Simulation summary

* orthorhombic ScMoGe in Pnma: DFT-r2SCAN magnetic moment 0.00 μB/atom